Simulation summary

[r2SCAN+rVV10] (100)-oriented KLi2Sb surface (Pmmn), 14.2 Å thick film: ionization energy = 3.96 eV
[HSE06] Ni2PtF8, film with its surfaces parallel to the (001) planes, thickness t ≈ 8 Å (ordered-cell indices) (remark: not the ground state): ionization energy = 8.86 eV
[LDA] ZrSnS2Se2 (Pmn21), nanosheet, 1-layer: ionization energy = 6.47 eV
[r2SCAN] SrMgSn (Pnma), (001) surface, 4.4 Å film: ionization energy = 2.71 eV